According to GAM, an ultrathin sheet of niobium trisulfide-I (1 layer) has an E_vac − E_VBM of 4.9 eV.
At the DFT (LDA) level, the (100) surface of BiGaO3 in Pnma (8.4 Å film) shows an E_vac − E_VBM of 5.8 eV.
At the DFT (LDA) level, a sheet of Ga2SeS in R3m (1 layer) (remark: doubtful) shows an E_vac − E_VBM of 6.2 eV.
According to rVV10, an ultrathin sheet of PtTeSe4 in C2/m (1 layer) has an E_vac − E_VBM of 5.3 eV.
At the r²SCAN+D3(BJ) level, magnesium sesquicarbide(100) in C2/m (14.0 Å film) shows an E_vac − E_VBM of 4.1 eV.
At the r²SCAN+SOC level, ZrNH(110) in F-43m (7.0 Å film) shows an E_vac − E_VBM of 4.5 eV.
According to DFT-r2SCAN, the (100) surface of SrInN in P4/nmm (3.8 Å film) has an E_vac − E_VBM of 2.8 eV.
At the WC level, the (001) surface of BaHfSe3 in Cmcm (10.4 Å film) shows an E_vac − E_VBM of 4.7 eV.
According to DFT-r2SCAN, calcium nitride bromide(11-20) in R-3m (3.7 Å film) has an E_vac − E_VBM of 3.0 eV.
According to rVV10, a sheet of ZrF4 in Ccce (2 layers) has an E_vac − E_VBM of 10.0 eV.
According to DFT-r2SCAN, ordered Sn0.4Ge0.6Te(010) in Cm (8.5 Å film) has an E_vac − E_VBM of 4.6 eV.
According to HISS, MnBiO4(110) in I4_1/amd (5.1 Å film) has an E_vac − E_VBM of 7.5 eV.
According to LDA+U, an ultrathin sheet of PbMnBr4 in P2/m (3 layers) has an E_vac − E_VBM of 6.8 eV.
At the DFT-r2SCAN level, MgZn2N2(10-11) in P-3m1 (10.2 Å film) shows an E_vac − E_VBM of 3.8 eV.
At the DFT (LDA) level, Ge5Si(110) in C2/m (7.6 Å film, hydrogen-capped) shows an E_vac − E_VBM of 4.9 eV.
According to DFT-HSE06, ordered PbS0.75Se0.25(100) in P2_1/m (7.9 Å film) has an E_vac − E_VBM of 4.9 eV.
At the HISS level, the (11-20) surface of Cd2SnS2Se in P3m1 (4.0 Å film) shows an E_vac − E_VBM of 6.3 eV.
At the HSE12s level, MgAg2GeO4(100) in I-4 (5.0 Å film) shows an E_vac − E_VBM of 6.7 eV.
According to DFT (LDA), the (11-20) surface of NaScS2 in R-3m (7.4 Å film) has an E_vac − E_VBM of 5.4 eV.
According to DFT (LDA), MgCuP(10-10) in P6_3mc (6.8 Å film) has an E_vac − E_VBM of 4.7 eV.
At the r²SCAN+SOC level, the (100) surface of BaPdO3 in C2/m (9.7 Å film) shows an E_vac − E_VBM of 4.0 eV.
According to DFT-r2SCAN, a (100)-oriented film of RbMgAgTe2 (about 9 Å thick, with S for the outermost Te) has an E_vac − E_VBM of 4.0 eV.
At the DFT (LDA) level, HfZrN2O(100) in I4mm (6.0 Å film) shows an E_vac − E_VBM of 4.7 eV.
According to DFT-PBEsol, ordered CdS0.2Se0.2Te0.6(11-20) in R3m (6.7 Å film) has an E_vac − E_VBM of 5.4 eV.